DFT results

HSEsol gives Sr₈Hg₈OS₁₅ (P1) a calculated band gap of 3.17 eV. DFT-r2SCAN gives LaRh₂Sn₄ (Pnma) a bulk modulus of 100 GPa. DFT-r2SCAN gives Ni₅B₂(111̄) surface (C2/c) (spin polarization neglected) a surface energy of 2.44 J/m2. r2SCAN, against HSE06's band edges predicts that interstitial S in IrN2 (P21/c) has a defect's donor level, below the conduction-band bottom of 0.56 eV and a defect's deepest level, from the nearer band edge of 0.56 eV. r2SCAN+rVV10 predicts that Hf₃TlC₂ (P6₃/mmc) has a formation energy of -0.91 eV/atom. the study of a defect (r2SCAN, against HSE06's band edges) gives a Znᵢ center in Ba₆Ge₂O (P2₁/c) a defect's formation energy in mid-gap, under the growth that favours it of 0.77 eV and an interstitial's formation energy in mid-gap, from its element of 0.32 eV. DFT-r2SCAN predicts that Ti5Sn3 (P63/mcm) has an energy of the cheapest swap of two unlike atoms of 2.23 eV. r2SCAN+rVV10 predicts that MgGa₃As₃Te (R3m) has a shear modulus of 32 GPa and a Young's modulus of 81 GPa. r2SCAN+rVV10 predicts that LiGdTe₂ (R3̄m) has a bulk modulus of 36 GPa. revTPSS gives a Fᵢ center in Mo₃Zn₂N (P4₁32) a change of the cell's net moment with one F atom added of 0.00 μB. DFT-HSE06 predicts that La₂Si₃O₉ (P6₃/m) has a calculated band gap of 6.11 eV. HSE06 with spin-orbit coupling where it matters, at 300 K gives ordered CdTe₀.₈₇₅Se₀.₁₂₅ (F4̄3m) a density-of-states mass of the holes in HSE06 of 0.81 mₑ.